Computed values

With r²SCAN, we obtain for zinc metagermanate ilmenite (calculated at 600 K) a cubic-to-harmonic force ratio in percent at classical thermal displacements of 18, a percentage of the inverse lifetime of heat-carrying phonons due to four-phonon collisions of 17 and a coherences' conductivity κ_C as a percentage of total lattice thermal conductivity of 14.